When GaSiTe3 (space group P-31m) is calculated with r2SCAN+rVV10, the lattice thermal conductivity along a at 300 K by the Boltzmann equation in r2SCAN is 1.51 W/(m K), the lattice thermal conductivity along b at 300 K by the Boltzmann equation in r2SCAN is 1.51 W/(m K), the lattice thermal conductivity along c at 300 K by the Boltzmann equation in r2SCAN is 0.74 W/(m K), the free path beyond which half of the heat is carried at 300 K by the Boltzmann equation in r2SCAN is 23.7 nm, the mean lattice thermal conductivity with one isotope of each element at 300 K by the Boltzmann equation in r2SCAN is 1.27 W/(m K) and the share of the heat-carrying phonons' scattering that is by four-phonon collisions at 300 K by the Boltzmann equation in r2SCAN is 6.6 %.
When an Ag2Pd5Sb(116) slab (space group I4/mmm, tetragonal) is calculated with r²SCAN, the work function is 4.68 eV.
We ran r2SCAN+rVV10 on gallium vanadate (space group I-4, tetragonal) and found that its volume is 18.0 Å³ per atom.
When a Ni3P3Zr2(410) slab (space group Pnma, orthorhombic) (no spin) is calculated with r²SCAN, the work function is 4.33 eV.
Experimentally, GaS (hexagonal, P63/mmc) has a density of 3.75 g/cm³. We ran optB88-vdW on gallium(II) sulfide (space group R-3m, rhombohedral) and found that its density is 3.79 g/cm³ and its energy above competing phases is -93 meV/atom.
We ran HSE06 on SrLaMgRuO6 (space group Pc) and found that its calculated least direct gap is 2.58 eV.
When a Bi2O6Sr(0001) slab (space group P-31m, trigonal) is calculated with r2SCAN+rVV10 (remark: perhaps lowered by a distortion), the surface energy is 1.60 J/m².
We ran r²SCAN on Ga7Li2 (space group Cm, monoclinic) and found that its static permittivity is 30.2.
We ran r²SCAN on an Ag5Cd5Sr2(012) slab (space group Pmmm, orthorhombic) and found that its surface energy is 0.76 J/m².
When AgAlCdHgS4 (space group I-4, tetragonal) (carriers: electrons) is calculated with full matrix elements in PBEsol, on HSE06's bands, the electron mobility from full matrix elements is 280 cm²/(V s).
We ran r2SCAN, an upper bound on Ba4Bi2O (space group I4mm, tetragonal) and found that its depth of the polar well is 5.6 meV per atom and its barrier to reversing the polarisation is 5.6 meV per atom.
When Bi2SbTe3 (space group P-3m1, trigonal) is calculated with r2SCAN+D4 (remark: without scattering by electrons; metallic, and in good metals electrons carry most of the heat; the lattice part leaves out scattering by electrons, so may be too high), the lattice thermal conductivity along a at 300 K by the Boltzmann equation in r2SCAN is 2.13 W/(m K), the lattice thermal conductivity along b at 300 K by the Boltzmann equation in r2SCAN is 2.13 W/(m K), the lattice thermal conductivity along c at 300 K by the Boltzmann equation in r2SCAN is 0.36 W/(m K), the mean lattice thermal conductivity with one isotope of each element at 300 K by the Boltzmann equation in r2SCAN is 1.55 W/(m K) and the lattice thermal conductivity in its best direction at 300 K by the Boltzmann equation in r2SCAN is 2.13 W/(m K).
When LiTe6Zr3 (space group P-3m1, trigonal) is calculated with r2SCAN+rVV10, the density is 6.11 g/cm³, the energy above competing phases is 11 meV/atom, the cohesive energy is 4.55 eV/atom and the states at Fermi level is 0.34 per eV per atom.
When an O9Ta3Y(10-2) slab (space group P2_1/m, monoclinic) is calculated with r2SCAN+rVV10, the surface energy is 1.12 J/m².
We ran HSE06 with independent particles, at long wavelengths on In2Te2Se (space group Cc) and found that its long-wave birefringence by independent particles on HSE06's bands is 0.025 and its long-wave refractive index by independent particles on HSE06's bands is 2.76.
We ran r²SCAN on YCu2Sn2 (space group P4/nmm) and found that its volume is 20.3 Å³ per atom.